formula	symmetry	system	method	remark	result
Co	Fm3̄m, No. 225	freestanding (110) thin film (t = 0.73 nm), 6-layer slab	r2SCAN on rescaled PBEsol geometries	this method missed its lab check on elements' work functions	electron work function 4.53 eV
the gas-phase dissociation IrCp(NCMe)⁻ → Ir(NCMe)⁻ (as loosely held pieces) + Cp	-	NCMe: acetonitrile	ωB97M-V//ωB97X-D3(BJ)	not checked against measurements	dissociation energy at 0 K 3.34 eV
amorphous Si3N4 with 4.3 NH2 and 4.3 NH per nm²	-	reaction N-H* + Hf(OiPr)4 → N-Hf(OiPr)3* + iPrOH (Hf(OiPr)4 = tetraisopropoxohafnium) at a full inhibitor layer of acetylacetone (enol) (bound by Hacac + NH2* → C5H7O2* + NH3; 3.4 per nm²), less one molecule per cell,, 1.16 nm² cell, gas at 10 Pa	transition-state theory on r2SCAN+rVV10	not checked against measurements; crowded by its periodic images; from a constrained structure, not a true saddle; its edge-sharing tetrahedra may be unusually reactive; one patch of a glass that a learned potential made; the slab has a lower form; with estimated vibrations	Arrhenius E_a of the reaction from the adsorbed state at 250 °C 2.71 eV; log10 of the first-order pre-exponential factor for reaction of the adsorbed species in s⁻¹ at 250 °C 13.1; decadic logarithm of the rate coefficient in s⁻¹ for reaction out of the adsorbed state at 250 °C -13.1
CHCHCHC* on N-precovered Ru(0001), 3.9 N nm⁻²	-	1.02 nm² of surface per periodic cell	rev-vdW-DF2	the layer rearranges into a higher form than its reference, and a lower one may exist; the search may have missed a lower arrangement of the layer	net Bader charge of the adsorbate -0.73 e; ΔΦ_ads -0.53 eV; highest harmonic wavenumber of the adsorbate 3073 cm-1
LaPdSb₂	P4/nmm, No. 129	r2SCAN-relaxed structure	GGA-PBEsol	without dispersion, so weakly bound layers or chains may lie too far apart	ρ₀λ product along a (constant mean free path approximation) 13.2 ×10⁻¹⁶ Ω m²; (ρ₀λ)_c, constant mean free path 49.6 ×10⁻¹⁶ Ω m²; resistivity-mean free path product ρλ in the constant-λ approximation (from the orientationally averaged conductivity) 17.5 ×10⁻¹⁶ Ω m²
Li₂Sb	P6̄2c, No. 190	r2SCAN-relaxed structure	PBEsol + Boltzmann transport with a constant mean free path	the same calculation in r2SCAN missed its lab check; a component's sign depends on the scattering that is assumed; may not be converged; so anisotropic that a polycrystal's value can lie far from the mean	normal Hall coefficient at 295 K (low field along a, negative for n-type conduction) -0.275 ×10⁻¹⁰ m³/C; low-field ordinary R_H (295 K, H ∥ c) 12.5 ×10⁻¹⁰ m³/C; ordinary ⟨R_H⟩ (295 K, B → 0, orientation average) 3.97 ×10⁻¹⁰ m³/C
GaAs	F-43m	recoiling As atom, bonded to 4 Ga, 144-atom cell at 0 K, kicked along [0.17 -1 0.01], 48° from pointing at a bonded neighbour, on a line that passes 1.6 Å from the Ga atom 4.4 Å ahead	r2SCAN molecular dynamics	not checked against measurements	E_stored (relaxed defects, E_PKA = 15.7 eV) 7.42 eV; E_stored (relaxed defects, E_PKA = 17.2 eV) 7.30 eV
the bcc Mo(110) / 3.6 O atoms per nm² / bcc Mo(110) junction	-	listed from the bottom up, close-packed rows parallel	RPBE	the same calculation in r2SCAN missed its lab check; an idealized interface	work of separation along the weakest cleavage plane 3.79 J/m2
indium zinc oxide (amorphous, 5 In per 1 Zn)	-	In atom (neighbours O at 2.03, 2.09, 2.10, 2.13 and 2.32 Å; nearest metal In at 3.10 Å; 2.57 Å from the defect) at interstitial H (charge +1; as a hydroxyl; nearest metals In at 2.6 Å, In at 2.7 Å, In at 2.9 Å, In at 3.0 Å and In at 3.2 Å)	HSE06 ΔSCF on r2SCAN geometries	not checked against measurements; a learned potential made the glass; without the cell's charged background, about 0.2 eV higher per unit of positive charge	In 3d core-level binding energy shift relative to the In average in the defect-free film 0.25 eV
gas-phase reaction HCl + Si(OCH3)(OSiH3)3 → CH3OH + SiCl(OSiH3)3	-	second reactant: a molecular model of a methoxy group; surface modeled: silica	r2SCAN-D4//ωB97X-D3(BJ)	not checked against measurements	enthalpic barrier at 298 K from infinitely separated reactants along the singlet reaction path 64.5 kJ mol⁻¹
isolated neutral C–Sb diatomic system	-	most stable electronic state found, E = 0 for the dissociated atoms	scalar-relativistic Hartree-Fock	not checked against measurements	potential energy of interaction with the atoms 0.2 Å apart 5885.5 eV; potential energy of interaction with the atoms 0.25 Å apart 3671.5 eV; potential energy of interaction with the atoms 0.3 Å apart 2412.5 eV; potential energy of interaction with the atoms 0.35 Å apart 1669.0 eV; potential energy of interaction with the atoms 0.4 Å apart 1204.7 eV; potential energy of interaction with the atoms 0.45 Å apart 891.5 eV
Lu-doped polar orthorhombic ZrO₂ (Pca2₁) with Lu on 6.25% of cation sites and charge-compensating vacancies on 1.56% of O sites	-	no applied stress, one quasirandom Zr₃₀Lu₂O₆₃ supercell, single-domain homogeneous reversal, Pbcm-mediated, O crossing from one side of the cation planes to the other	LDA	the same calculation in r2SCAN+rVV10 missed its lab check; real films switch at far lower fields	ideal coercive field from the steepest point of the switching energy profile, forward 16.2 MV/cm; homogeneous-switching coercive field from the path's steepest slope, backward 14.9 MV/cm
Ru₂P	Pnma, No. 62	at the r2SCAN equilibrium geometry, lattice constants ordered b < a < c	r2SCAN + Boltzmann transport with a constant mean free path	this method missed its lab check; the bands' parts of the mean Hall coefficient nearly cancel, so unequal scattering could change even its sign	apparent carrier density 1/(e·abs(⟨R_H⟩)) at 295 K 5.52 ×10²² cm⁻³; Hall mobility at 295 K normalized to a 1 nm mean free path 0.541 cm² V⁻¹ s⁻¹
N on O's site in amorphous InGaZnO4 (cooled at 3 K/ps)	-	at an O site originally bonded to Ga at 1.89 Å, Ga at 1.89 Å, Ga at 1.92 Å	r²SCAN	a learned potential made the glass; not checked against measurements, and a related check on crystals missed; one site in one model; includes a lasting rearrangement of the glass	(+/-) charge transition level above the VBM 0.76 eV
gaseous Al(acac)(CH3)2	-	acac: acetylacetonate	PBE0-D3(BJ)	-	Al-C coordination bond length, from central Al to ligand C 1.955 Å; Al-O coordination bond length, from central Al to ligand O 1.846 Å; partial charge on the central Al from intrinsic atomic orbitals 1.25 e; Q_Bader(Al), central atom 2.42 e
diamond cubic Si	-	Al–B complex (Al_Si–B_Si), charge -1, spin 1/2, about C3v symmetry, nucleus: B with 3 Si at 2.04 Å and 1 Al at 2.28 Å, part of the defect and with the most spin	PBEsol on HSE06 geometries	probably depends on the cell's size	¹¹B Fermi contact term A_iso 9.16 MHz; dipolar hyperfine coupling T of ¹¹B (A∥ = a_iso + 2T) 8.09 MHz; C_Q(¹¹B) 0.44 MHz; site spin magnetisation (Voronoi-cell integration) 0.134 electrons
dissociative attachment (e + AuBr → Au⁻ + Br, gas phase)	-	-	ωB97M-V//ωB97X-D3(BJ)	not checked against measurements; unsure, as CCSD(T) disagrees; includes a large, rough spin-orbit shift	thermodynamic threshold energy at 0 K 0.68 eV
unsaturated bond on a Ge atom bonded to three other Ge atoms, close to the interface of GeO₂ on Ge(001)	-	0.9 Å into the Ge from interface 1, total charge 0, reaction: Ge-H + H2O → Ge-OH + H2	r²SCAN	one path at one site in one model; not checked against measurements	ΔE_IS relative to a lone neutral passivated DB and H₂O gas -0.17 eV; E_TS − [E(neutral passivated site) + E(H₂O, gas)] 1.59 eV
amorphous In-Ga-Zn-O (In:Ga:Zn = 3:1:2)	-	In atom (bonded to 5 O at 2.11 to 2.28 Å), quenched, defect-free, sample ID 4	r2SCAN with semicore states	such values missed their lab check, which had only other elements; a learned potential made the glass	¹¹⁵In C_Q 106 MHz
polar orthorhombic (Pca21) Hf0.5Zr0.5O2 with Ba on 3.12% of the cation sites and compensating vacancies on 1.56% of the O sites	-	(111) film at 0% biaxial strain, one quasi-random Zr16Hf15BaO63 cell	HSE06 on r2SCAN+rVV10 geometries	not checked against measurements	calculated E_g (counting any defect levels) 5.40 eV
solid ZrF₄	C2/c	etch reaction ZrF4(s) + 3 HBr(g) → ZrFBr3(g) + 3 HF(g)	rev-vdW-DF2//r2SCAN+rVV10	only r2SCAN+rVV10 has a lab check's verdict	ΔE_rxn per atom removed (overall reaction) 2.55 eV
Σ73 (830)[001] symmetric tilt grain boundary in fcc Rh	-	-	LAK + Landauer transport	the same calculation in r2SCAN missed its lab check	specific resistance 0.477 fΩ m²; electron reflection coefficient R (mean) 53.2 %; Landauer conductance per unit cross-sectional area 1.115 ×10¹⁵ S/m²
N in place of one Ti atom 4.2 Å below the TiN(100) surface	-	relaxed N position: off-site	RPBE on rescaled rev-vdW-DF2 geometries	the same calculation in rev-vdW-DF2 missed its lab check on pure metals; run without spin, though it may be magnetic	ΔE for host + NH₃(g) → host with N in place of one Ti + 3/2 H₂(g) + Ti(s) 7.50 eV
H interstitial near where Al₂O₃ meets the (0001) face of Al₀.₂₅Ga₀.₇₅N	-	amorphous Al₂O₃ side of interface 1, 2.4 Å in, Al₀.₂₅Ga₀.₇₅N Ga face (0001), bonds to 1 O when q = +1, to 3 Al when q = -1	HSE	one site in one model; its depth differs with its charge; this method missed its lab check; includes rebonding	ΔQ (+1/-1) 9.4 amu^½ Å